Computed values

wurtzite AlN (P63mc), Ni on Al's site, charge -2, spin 1/2, about Cs symmetry / PBEsol on HSE06 geometries / net unpaired spin on all aluminum atoms combined 0.00 electrons / net unpaired spin on all nitrogen atoms combined 0.12 electrons / net unpaired spin on all nickel atoms combined 0.88 electrons
alpha-Al2O3 (R-3c), Ca on Al's site next to Si on Al's site, charge +1, spin 1/2, about C1 symmetry / hybrid DFT (HSE06) / net unpaired spin on all aluminum atoms combined -0.02 electrons / net unpaired spin on all calcium atoms combined 0.01 electrons / net unpaired spin on all oxygen atoms combined 1.00 electrons / net unpaired spin on all silicon atoms combined 0.00 electrons